{"formula": "hexagonal Ti2AlC(0001) deposited on orthorhombic RuAs2(010)", "xc": "r²SCAN+rVV10", "remark": "this method failed a lab check: work of separation", "work of interfacial separation [J/m^2]": 4.43}
{"formula": "monoclinic SrBi2O4(100) deposited on α-SrTa2O6(001)", "xc": "r²SCAN+rVV10", "work of interfacial separation [J/m^2]": 0.810, "shortest distance across the interface [Å]": 1.92, "interfacial dipole energy [eV]": -1.75}
{"formula": "fcc Pt(110) deposited on CaCu5-type ThIr5(10-10)", "xc": "r²SCAN+rVV10", "work of interfacial separation [J/m^2]": 4.33, "shortest distance across the interface [Å]": 2.48, "contact potential difference Φ(film) − Φ(substrate) [eV]": 1.91}
{"formula": "tetragonal Ba2HfS4(001) deposited on cubic SrS(100)", "xc": "r²SCAN+rVV10", "work of interfacial separation [J/m^2]": 0.409, "shortest distance across the interface [Å]": 3.07, "interfacial dipole energy [eV]": -0.323}